Calculated properties

PBEsol gives B2AsN (P-4m2) (+1% biaxial strain in the (001) plane) a lowest optical phonon at the zone centre (negative if imaginary) of 305.0 cm⁻¹. HSE06 gives BaGeP$_{2}$S$_{8}$ (No. 12) a formation energy of -0.53 eV/atom. HSE06 predicts that Pt$_{2}$CuIn (No. 47) (remark: doubtful: it includes the strain energy of another functional's geometry) has an energy relative to the I4/mmm structure of 55.63 meV/atom. PET-OMAD-S (machine-learned potential) predicts that CdZn$_{2}$SeTe$_{2}$ (No. 3) (+2.4% uniaxial strain along [010]) has a lowest optical phonon at the zone centre (negative if imaginary) of 26.47 cm⁻¹.